Calculated properties

compound  space group  functional  5d-projected local density of states at the Fermi level per eV per platinum atom  4d-projected local density of states at the Fermi level per eV per palladium atom  5s-projected local density of states at the Fermi level per eV per indium atom  5p-projected local density of states at the Fermi level per eV per indium atom
Pt2PdIn  #119  r2SCAN  0.60  0.37  0.048  0.23